Simulation summary

formula	symmetry	system	functional	remark	result
wurtzite GaN	-	boron-for-gallium substitution, defect charge q = 0, n_def = 1 × 10^20 cm^-3, orientation-averaged	HSE06 (partly with r2SCAN force constants) + T-matrix and Boltzmann transport	the same calculation in r2SCAN missed its lab check; from a small supercell, whose images affect the defect strongly	lattice thermal conductivity at room temperature with defect scattering from the mass difference only 169 W m-1 K-1; lattice thermal conductivity at room temperature with defect scattering from force-constant changes only 177 W m-1 K-1
amorphous indium gallium zinc oxide with an atomic ratio of In:Ga:Zn = 3:1:1	-	O atom (bonded to 2 In and 2 Zn at 1.94 to 2.36 Å), defect-free quenched configuration #4	LAK on r2SCAN geometries	such values missed their lab check; a learned potential made the glass	oxygen-17 quadrupolar coupling C_Q -4.57 MHz
amorphous indium gallium zinc oxide with an atomic ratio of In:Ga:Zn = 4:1:1	-	O atom (bonded to 3 In and 1 Ga; 3.33 Å from the defect) at an O vacancy (charge +2; the missing O was bonded to 2 In and 2 Zn; nearest metals In at 2.0 Å, Zn at 2.4 Å, In at 2.7 Å, Zn at 2.8 Å and In at 3.4 Å)	HSE06 on r2SCAN geometries	such values missed their lab check; a learned potential made the glass; includes a lasting rearrangement of the glass; the sign means little, as η is near 1	oxygen-17 quadrupolar coupling C_Q 2.87 MHz
Li2AuIn	F-43m	-	r2SCAN + Boltzmann transport	this method missed its lab check	EMFP at 295 K (ρλ product / phonon-limited resistivity) 11.0 nm; λ_e (current-weighted, T = 295 K) 11.4 nm
amorphous In-Ga-Zn oxide (In:Ga:Zn = 5:1:6)	-	O atom (neighbours Zn at 1.91 Å (which has 3 O), Zn at 1.98 Å (4 O), Zn at 1.98 Å (4 O), Zn at 2.07 Å (4 O); 3.52 Å from the defect) at an O vacancy (charge +1; the missing O was bonded to 1 In and 2 Zn; nearest metals Zn at 1.9 Å, Zn at 1.9 Å, In at 2.3 Å, Zn at 2.8 Å and Zn at 3.1 Å)	HSE06 on r2SCAN geometries	not checked against measurements; a learned potential made the glass; it may ionize in a larger cell; this form is never the stable one in HSE06	isotropic hyperfine interaction constant of the ¹⁷O nucleus -28.0 MHz; ¹⁷O hyperfine tensor eigenvalue closest to zero -21.9 MHz; ¹⁷O hyperfine tensor eigenvalue of second-largest magnitude -22.2 MHz; principal ¹⁷O hyperfine coupling constant of largest magnitude -39.9 MHz
pristine Cu(111)	-	surface Cu atom (bonded to 9 Cu, and to Br of the adsorbate; level with the adsorbate-free surface's top heavy atom; one of 4 alike) beside intact adsorbed TiBr4, θ = 1.14 nm⁻²	r2SCAN on r2SCAN+rVV10 geometries	-	atoms-in-molecules (AIM) charge on Cu in the ground state 0.08 e; final-state partial charge on Cu from Bader analysis, including the charge of the core hole 0.58 e
gaseous B(OiPr)	-	name: isopropoxoboron	binary-encounter-Bethe (BEB) theory on Hartree-Fock orbitals with an ωB97M-V threshold	not checked against measurements	electron-impact TICS at 10 eV 0.191 Å²; electron-impact TICS at 12 eV 0.585 Å²; electron-impact TICS at 15 eV 1.26 Å²; electron-impact TICS at 20 eV 3.31 Å²; electron-impact TICS at 30 eV 6.73 Å²; electron-impact TICS at 50 eV 9.78 Å²
gas-phase oxidative-addition pathway from CuCl + NH₃ to CuH(NH₂)Cl	-	-	transition-state theory with Eckart tunneling on PBE0-D3(BJ)//ωB97X-D3(BJ)	the same calculation in ωB97M-V missed its lab check on rates; needs a change of spin, so may be far slower; may be far slower at low pressure; the pair may be trapped as a complex; a path in another spin may be far faster	log10(k_∞/cm³ molecule⁻¹ s⁻¹) at 100 °C on the triplet surface -45.2; log10(k_∞/cm³ molecule⁻¹ s⁻¹) at 200 °C on the triplet surface -38.3; log10(k_∞/cm³ molecule⁻¹ s⁻¹) at 300 °C on the triplet surface -33.7; log10(k_∞/cm³ molecule⁻¹ s⁻¹) at 400 °C on the triplet surface -30.4
an N dangling bond (backed by three Ga) near the interface of Al2SiO5 on GaN(0001)	-	1.1 Å into the GaN from interface 2, the N face, (000-1), of GaN against Al2SiO5, total charge 0, reaction: N• + H2 → N-H + H	DFT-r2SCAN	one path at one site in one model; the start was held apart, and is no minimum; a doubtful saddle; no saddle lies above both ends; the released atom ends up bonded, not free; not checked against measurements	E_a,fwd 0.00 eV
the aqueous oxidation of the Si-H bond of Si(SiH3)2F-H (a cluster model of silicon) by H2O2 with HF	-	3 further explicit waters, etchant at 1 mol/L, its parts already together, an alternative to the lowest path found, multistep oxidation	LC-ωPBE-D3(BJ)/SMD//B3LYP-D4	this method missed its lab check	Gibbs free energy of activation ΔG‡ at 25 °C for the greatest climb from the reactants or any previously reached minimum 122.1 kJ/mol
TiN (100), bare	-	(1-ethyl-1,4-cyclohexadiene)(ethylbenzene)ruthenium adsorbed on a full inhibitor layer of acetylacetone (enol) (bound by Hacac → C5H7O2* + ½ H2; 3.4 per nm²), surface cell area 1.78 nm², p = 10 Pa	transition-state theory on r2SCAN+rVV10	not checked against measurements; with estimated vibrations	log10(equilibrium coverage) of the molecularly adsorbed species at 250 °C, as a fraction of sites and with reactions neglected -9.3
bare Co(0001) surface	-	trimethylaluminium adsorbed, 0.84 nm² surface unit cell	transition-state theory on rev-vdW-DF2//r2SCAN+rVV10	this method missed its lab check on desorption; a lower, reacted state exists; the adsorbed molecule has a nearly broken bond	Arrhenius activation energy E_a,des for desorption of the intact molecule, T = 250 °C 1.30 eV; log10[k_des,mol (s⁻¹)] at 150 °C 2.4; log10[k_des,mol (s⁻¹)] at 250 °C 5.4; log10[k_des,mol (s⁻¹)] at 350 °C 7.4; log10[k_des,mol (s⁻¹)] at 450 °C 8.8
atomic H adsorbed on Ru(0001) precovered with 2.0 tmm per nm²	-	1.02 nm² cell, tmm: trimethylenemethane	r2SCAN+rVV10//rev-vdW-DF2	the same calculation in rev-vdW-DF2 missed its lab check on clean surfaces	formation energy E_f with respect to gaseous H₂ -0.73 eV; change in adsorption energy relative to the clean surface (positive = weaker binding) 0.00 eV
wz-GaN with a cation-site Sc concentration of 8.33%	-	(0001) film, 0% biaxial strain, one Ga₄₄Sc₄N₄₈ SQS	DFT-r2SCAN	not checked against measurements	unit-cell edge length a 3.212 Å; c-axis lattice parameter 5.199 Å
the 180° domain wall on (110) in polar orthorhombic (Pca21) ZrO2	-	with the tetragonal pattern kept and the polar layers in register	LDA on r2SCAN+rVV10 geometries	not checked against measurements	domain wall energy 287.1 mJ/m²; domain-wall migration barrier for a one-step shift of the whole wall, with O staying in its cation tetrahedron 40.2 mJ/m²
gas-phase dissociative electron attachment e⁻ + SeH(NMe2) → Se(NMe2)⁻ + H	-	-	r2SCAN-D4//ωB97X-D3(BJ)	not checked against measurements	0 K thermochemical threshold energy 1.29 eV
the gas-phase reaction BH2N(C(CH3)(NCH3))(CH3) → CH3NC(CH3)NCH2 + BH3	-	-	r2SCAN+rVV10//PBE0-D3(BJ)	not checked against measurements	heat of reaction, ΔH, at 298 K 282.0 kJ/mol
gas-phase reaction Cu(Me-amd)2 + H2O → Cu(OH)(Me-amd) + HMe-amd	-	Me-amd: N,N'-dimethylacetamidinato	transition-state theory on ωB97M-V//PBE0-D3(BJ)	not checked against measurements; the saddle lies below the separated products; the reactants first form a complex; the barrier from the reactants' complex may be much higher	lg(k′/s⁻¹) at 200 °C and 100 Pa coreactant partial pressure, pseudo-first-order 2.1; lg(k′/s⁻¹) at 300 °C and 100 Pa coreactant partial pressure, pseudo-first-order 2.2; lg(k′/s⁻¹) at 400 °C and 100 Pa coreactant partial pressure, pseudo-first-order 2.2
Al₂O₃/SiO₂/(001) Si heterostructure	-	O atom (bonded to 2 Si at 1.60 to 1.67 Å with an angle of 139°; 3.3 Å from the defect's centre; 0.8 Å into the amorphous SiO2 from the Si/SiO2 interface at the channel's lower face) at a Si dangling bond (backed by three Si) (charge -1; 0.3 Å into the Si from the Si/SiO2 interface at the channel's lower face) in a stack	r2SCAN ΔSCF on HSE06 geometries	atoms' shifts narrowly missed their lab check; one small model of the interface	O 1s BE shift vs. the mean BE inside defect-free a-SiO₂ on the channel's top surface -1.57 eV
C at the coherent interface of Ir(111) with Ru(0001)	-	one solute atom per 0.77 nm², matched at 1:1 surface cells, rotated by 0°, Ru strained by 0.5% and 0.5%	DFT-PBEsol	the same calculation in r2SCAN missed its lab check; an idealized interface, with no sites tried inside the Ru; the conductor would break within itself first	Δ(2γ_int) per solute atom in the Rice-Wang model, solute on the Ru fracture surface (negative = embrittling) -2.07 eV
gas-phase dissociation Ga(C5Me5) → Ga + C5Me5	-	-	r2SCAN-D4//ωB97X-D3(BJ)	not checked against measurements	bond dissociation energy (BDE) at 0 K 3.28 eV
two-atom system of uncharged Fe and Sn in free space	-	in the lowest electronic state located	scalar-relativistic r2SCAN	-	highest occupied molecular orbital (HOMO) energy at r = 1.3 Å -3.87 eV; highest occupied molecular orbital (HOMO) energy at r = 1.4 Å -4.23 eV; highest occupied molecular orbital (HOMO) energy at r = 1.5 Å -4.31 eV; highest occupied molecular orbital (HOMO) energy at r = 1.6 Å -4.17 eV; highest occupied molecular orbital (HOMO) energy at r = 1.8 Å -4.55 eV; highest occupied molecular orbital (HOMO) energy at r = 2 Å -4.55 eV
silicon–oxygen bond rupture by the combined action of HF and HCl in water for the Si(OSiH₃)₂(CH₃)–OSiH₃ cluster representing a low-k organosilicate	-	1 M pre-complexed etchant, +3 explicit H2O, associative route	ωB97M-V/C-PCM//B3LYP-D4	this method missed its lab check; the change with temperature is unreliable	log10 of the reaction rate per bond in 1/s from the Eyring equation at 80 °C with the preassociated etchant complex at 1 M -1.2
F/ZrSi₂(021) adatom layer (Si-terminated substrate, axes c < a < b)	-	0.92 nm² surface supercell	RPBE//rev-vdW-DF2	not checked against measurements; the surface itself rearranges	E_f per adsorbate at 6.6 nm⁻² (average, referenced to F₂(g)) -3.81 eV; E_f per adsorbate at 10.9 nm⁻² (average, referenced to F₂(g)) -3.74 eV; E_f per adsorbate at 13.1 nm⁻² (average, referenced to F₂(g)) -3.70 eV
the gas-phase dissociative electron attachment e⁻ + SiF(OMe) → SiF + OCH3⁻	-	-	PBE0-D3(BJ)//ωB97X-D3(BJ)	not checked against measurements	0 K thermochemical threshold energy 3.36 eV
Nb_Mo in freestanding 1L MoS₂ (2H phase, biaxial strain ε = +4%)	-	-	dielectric-dependent range-separated hybrid r2SCAN	such values missed their lab check	(0/1-) charge transition level above the VBM 0.79 eV; (0/1-) charge transition level below the CBM 0.96 eV; ε(0/-1) − E_vac -5.57 eV
single Ga interstitial in amorphous SiOₓ, x = 1.5	-	charge state q = +1, arithmetic mean over cells	HSE06 on r2SCAN geometries	not checked against measurements; the glass is a bond-switching model	overall barrier to travel 10 Å from the most stable position 0.90 eV
V_O with added H near the a-SiO₂/a-InGaZnO₄ interface (model 2)	-	z = 5.7 Å into amorphous SiO₂, with z = 0 at interface 2	DFT-HSE06	one site in one model; the passivant doesn't stay bonded at the defect; its depth differs with its charge	integrated spin density in charge state +3 0.00 μB; distance from the H atom to its nearest bonded neighbor, O, in the +3 charge state 0.970 Å; IAO-based partial atomic charge on H at total charge +3 0.41 e
gas-phase reaction TiCl3(OEt) → TiHCl3 + MeCHO	-	-	ωB97M-V//PBE0-D3(BJ)	not checked against measurements; the saddle lies below the separated products	one-step enthalpy of the transition state relative to the reactants at 298 K 220.5 kJ/mol; activation Gibbs energy ΔG‡ at 298 K and 1 bar for a single step 222 kJ/mol; activation Gibbs energy ΔG‡ at 500 K and 1 bar for a single step 221 kJ/mol; activation Gibbs energy ΔG‡ at 700 K and 1 bar for a single step 220 kJ/mol
amorphous Si₃N₄ with 4.3×10¹⁴ cm⁻² NH₂ and 4.3×10¹⁴ cm⁻² NH	-	reaction N-[C2H6ClSi]* + MoO2Cl2 → N-MoOCl2(O[C2H6ClSi])* at a full inhibitor layer of dichlorodimethylsilane (bound by SiMe2Cl2 + H* → SiC2H6Cl* + HCl; 2.6 per nm²), less one molecule per cell,, 1.16 nm² surface unit cell	r2SCAN+rVV10	one patch of a glass that a learned potential made; the slab has a lower form	d(Si–O) of the reacting pair at the TS 1.71 Å; d(Mo–N) of the reacting pair at the TS 2.13 Å; d(Si–N) of the reacting pair at the TS 2.33 Å
gaseous Ru(C2H4)⁺	-	quartet, cation of: (ethylene)ruthenium	r2SCAN-D4//ωB97X-D3(BJ)	the doublet is spin-contaminated, so the true gap may differ much	electronic spin-state splitting E_doublet − E_quartet 0.51 eV
clean Pt(111) vs. amorphous SiO₂ with 4.1 OH/nm²	-	initial uptake of HfCl4 after the inhibitor aniline (100 Pa; a layer with a one-molecule gap in each cell wherever it stays), P_prec = 10 Pa	transition-state theory on optB88-vdW//r2SCAN+rVV10 (no better than guessing on published processes)	r2SCAN+rVV10 missed its lab check on sticking probabilities; first steps on ideal surfaces, not a film's selectivity; one patch of a glass that a learned potential made; the limits are for a further step that takes 1 s or no time; the slab has a lower form; this approach missed its lab check on selectivity	lower bound on the base-10 logarithm of the uptake rate on Pt(111) relative to SiO₂ at 250 °C -3.1; lower bound on the base-10 logarithm of the uptake rate on Pt(111) relative to SiO₂ at 350 °C -5.1; upper bound on log10 of the uptake-rate ratio, Pt(111) to SiO₂, at 250 °C 0.0; upper bound on log10 of the uptake-rate ratio, Pt(111) to SiO₂, at 350 °C 0.1